Calculated properties

With transition-state theory on r2SCAN+rVV10, we obtain for the reaction [C4H9S]* + HfCl4 → Cl* + [C4H9S]HfCl3 at a full inhibitor layer of butanethiol (bound by BuSH → C4H9S* + ½ H2; 5.6 per nm²), less one molecule per cell, on clean Cu(110) surface (1.08 nm² slab cell, gas phase at 10 Pa) (remark: not checked against measurements; from a constrained structure, not a true saddle; the products lie above the transition state; the separated products may be too high; the top may be a constrained point on the way into the layer; with estimated vibrations) a log10 of the net rate per site in s⁻¹, ignoring competing reactions (150 °C) of -2.9, a log10 of the net rate per site in s⁻¹, ignoring competing reactions (250 °C) of -2.0 and a log10 of the net rate per site in s⁻¹, ignoring competing reactions (350 °C) of -1.6.
With transition-state theory on rev-vdW-DF2//r2SCAN+rVV10, we obtain for the reaction O-H* + GaMe3 → O-GaMe2* + CH4 (GaMe3 = trimethylgallium) at a full inhibitor layer of butanethiol (bound by BuSH + OH* → C4H9S* + H2O; 3.3 per nm²) on amorphous HfO₂ surface with an OH density of 6.7 nm⁻² (1.19 nm² slab cell, gas phase at 10 Pa) (remark: not checked against measurements; one patch of a glass that a learned potential made; with estimated vibrations) a log10 of the net rate per site in s⁻¹, ignoring competing reactions (150 °C) of -6.7, a log10 of the net rate per site in s⁻¹, ignoring competing reactions (250 °C) of -5.9 and a log10 of the net rate per site in s⁻¹, ignoring competing reactions (350 °C) of -5.4.
With transition-state theory on rev-vdW-DF2//r2SCAN+rVV10, we obtain for the reaction Ru(EtCp)2 → C14H17Ru* + H* (by C-H scission; Ru(EtCp)2 = bis(ethylcyclopentadienyl)ruthenium) at a full inhibitor layer of imidazole (bound by imidazole → C3H3N2* + ½ H2; 4.4 per nm²) on bare Ru(0001) (1.57 nm² cell, gas at 10 Pa) (remark: not checked against measurements; the inhibitors move aside, over an unknown barrier; the top may be a constrained point on the way into the layer; with estimated vibrations) a Arrhenius activation energy of the reaction from the adsorbed state (250 °C) of 1.71 eV, a log10 of the rate constant of the reaction from the adsorbed state in s⁻¹ (250 °C) of -3.6, a log10 of the reverse rate constant in s⁻¹ (250 °C) of 9.2 and a log10 of the reaction probability per collision (250 °C) of -17.3.
Calculations on the reaction Mo(cht)(CO)2* + H2 → MoH(CO)2(cht·H)* on Cu2O(100) with 5.6 bridging OH per nm² (a model of copper's native oxide), carrying the product of Mo(cht)(CO)3 → Mo(cht)(CO)2* + CO (1.43 nm² surface unit cell) with HSE06-D3(BJ)//r2SCAN+rVV10 (remark: not checked against measurements; the reference surface relaxed to a lower form) yield an activation barrier (from the adsorbed state) of 1.13 eV, a transition-state energy (relative to the separated reactants) of 1.00 eV and a reaction energy (from the separated reactants to the adsorbed products) of 0.42 eV.
Calculations on the reaction MoCl5 → MoCl4* + Cl* at a full inhibitor layer of phenylphosphonic acid (bound by PhPO3H2 → PC6H6O3* + ½ H2; 2.0 per nm²) on clean W(110) surface (1.48 nm² slab cell, gas phase at 10 Pa) with transition-state theory on r2SCAN+rVV10 (remark: not checked against measurements; from a constrained structure, not a true saddle; the adsorbed precursor is ionized, so this holds only at about one per cell; with estimated vibrations) yield a log10 of the prefactor of the reaction from the adsorbed state in s⁻¹ (400 °C) of 11.4 and a log10 of the rate constant of the reaction from the adsorbed state in s⁻¹ (400 °C) of -7.2.
Calculations on trihydrido(trimethylamine)aluminium adsorbed on a full inhibitor layer of (dimethylamino)trimethylsilane (bound by SiMe3(NMe2) + H* → SiC3H9* + C2H7N; 2.8 per nm²), less one molecule per cell, on amorphous SiO₂ surface with an OH density of 4.1 nm⁻² (1.45 nm² surface unit cell) with transition-state theory on HSE06-D3(BJ)//r2SCAN+rVV10 (remark: not checked against measurements; one patch of a glass that a learned potential made; the slab has a lower form; with estimated vibrations) yield a Arrhenius activation energy of molecular desorption (250 °C) of 0.57 eV, a log10 of the rate constant of molecular desorption in s⁻¹ (150 °C) of 9.6, a log10 of the rate constant of molecular desorption in s⁻¹ (250 °C) of 10.9 and a log10 of the rate constant of molecular desorption in s⁻¹ (350 °C) of 11.8.
Calculations on the reaction GaCl3 → GaCl2* + Cl* at a full inhibitor layer of aniline (bound by aniline → C6H6N* + ½ H2; 4.5 per nm²) on clean (100)-oriented TiN surface (1.78 nm² slab cell, gas phase at 10 Pa) with transition-state theory on r2SCAN+rVV10 (remark: not checked against measurements; from a constrained structure, not a true saddle; its electronic state is in doubt; other bonds change too; the top may be a constrained point on the way into the layer; with estimated vibrations) yield a log10 of the prefactor of the reaction from the adsorbed state in s⁻¹ (250 °C) of 13.5 and a log10 of the rate constant of the reaction from the adsorbed state in s⁻¹ (250 °C) of 2.6.
With optB88-vdW//r2SCAN+rVV10, we obtain for the reaction HfCp2Me2 → C12H15Hf* + H* (by C-H scission; HfCp2Me2 = bis(cyclopentadienyl)dimethylhafnium) on bare Mo(110) (1.12 nm² cell) (remark: r2SCAN+rVV10 missed its lab check on barriers; a lower path may exist; other bonds change too; the adsorbed molecule has a nearly broken bond; the saddle may be that of another motion) an activation barrier (from the adsorbed state) of 0.75 eV.
Calculations on the reaction HfCl4 → HfCl3* + Cl* on amorphous Al2O3 with 7.2 F per nm² (1.11 nm² cell, gas at 10 Pa) with transition-state theory on HSE06-D3(BJ)//r2SCAN+rVV10 (remark: r2SCAN+rVV10 missed its lab check on sticking probabilities; an unconfirmed saddle; includes a rearrangement of the surface; one patch of a glass that a learned potential made; the slab has a lower form; with estimated vibrations) yield a Arrhenius activation energy of the reaction from the adsorbed state (250 °C) of 0.24 eV and a log10 of the rate constant of the reaction from the adsorbed state in s⁻¹ (250 °C) of 11.1.
Calculations on the reaction MoCl5 → MoCl4* + Cl* at a full inhibitor layer of pyridine (bound by pyridine → C5H4N* + H*; 2.0 per nm²) on amorphous MoO3 with 4.1 OH per nm² (a model of molybdenum's native oxide) (1.46 nm² cell) with r2SCAN+rVV10 (remark: not checked against measurements; a surface atom is drawn up, over an unknown barrier; its electronic state is in doubt; may be too low, as electrons probably enter the slab's coarsely sampled conduction band; one patch of a glass that a learned potential made) yield a reaction energy (from the separated reactants to the adsorbed products) of -2.33 eV.